Calculated properties

At the TASK level, an O vacancy near the interface of monoclinic ZrO2(001) on amorphous SiO2 (0.5 Å into the monoclinic ZrO2 from interface 2, at a site bonded to 1 Si + 2 Zr) (remark: one site in one model; a metastable level in HSE06; the same calculation in HSE06 missed its lab check) shows a transition level above valence band of monoclinic ZrO2 (+1/0) of 3.15 eV.